optB86b-vdW on r2SCAN geometries run on Ti3SiC2 (P63/mmc, No. 194), Ir hopping between interstitial positions (remark: not checked against measurements) finished: activation energy for migration within the (001) plane = 0.58 eV, E_m (3D), upper bound = 9.18 eV, highest saddle-point energy along the Ir diffusion path relative to bulk Ir = 0.97 eV
HSE06 run on diffusion of the pair of substitutional As and a vacancy on Si sites along the Σ19 (331)[1-10] symmetric tilt grain boundary in diamond-cubic Si, Q = 0 (remark: not checked against measurements) finished: energy barrier to migration along [1-10] = 1.96 eV, energy barrier to migration along [11-6] = 2.46 eV, lowest-direction migration energy relative to bulk = 0.79 eV, migration barrier in the easiest direction minus the bulk's, plus the segregation energy = -0.29 eV
PBEsol on r2SCAN geometries run on TaN (P-62m), Li migration by the interstitial mechanism (remark: not checked against measurements) finished: activation energy for migration in the [001] direction = 1.04 eV, E_m (3D) = 2.29 eV
r2SCAN run on Pd2Si (P-62m), Ta migration by the interstitial mechanism (remark: not checked against measurements) finished: activation energy for migration in the [001] direction = 2.38 eV, E_m (3D), upper bound = 3.42 eV, highest saddle-point energy along the Ta diffusion path relative to bulk Ta = 3.79 eV
PBEsol run on diffusion of the interstitial O along the coincidence interface of C54 TiSi2(001) with Ti-terminated TiN(111), matched at 7:19 surface cells, rotated by 4.2°, TiN strained by -3.1% and -3.6%, with a the shortest axis and c the longest (remark: the same calculation in r2SCAN missed its lab check; an idealized interface; not relaxed in its magnetic state; the interface was relaxed in a higher electronic state) finished: energy barrier to migration along [110] = 1.72 eV, migration barrier in the plane, perpendicular to [110] = 1.72 eV, lowest-direction migration energy relative to bulk = 1.36 eV, migration barrier in the easiest direction minus the bulk's, plus the segregation energy = -1.36 eV
optB86b-vdW on r2SCAN geometries run on OsAl (Pm-3m, No. 221), Zn diffusion by exchange with a vacancy, substituting for Al, as a complex with a vacant Al site (remark: not checked against measurements; an upper bound; activation energies built on it missed their lab check) finished: E_m (3D) = 3.64 eV, maximum saddle-point energy of the dopant-moving jumps, with the lowest dopant–vacancy pair as zero = 2.12 eV
optB86b-vdW on r2SCAN geometries run on Nb4N3 (I4/mmm, No. 139), In diffusion by exchange with a vacancy, substituting for Nb, as a complex with a vacant Nb site (remark: not checked against measurements; activation energies built on it missed their lab check) finished: activation energy for migration within the (001) plane = 3.90 eV, E_m (3D), upper bound = 4.29 eV, maximum saddle-point energy of the dopant-moving jumps, with the lowest dopant–vacancy pair as zero = 2.77 eV
optB86b-vdW on r2SCAN geometries run on IrAl (Pm-3m), V migration by the vacancy mechanism, on Ir's site, paired with a vacancy of Ir (remark: not checked against measurements; an upper bound; activation energies built on it missed their lab check) finished: E_m (3D) = 4.64 eV, maximum saddle-point energy of the dopant-moving jumps, with the lowest dopant–vacancy pair as zero = 3.10 eV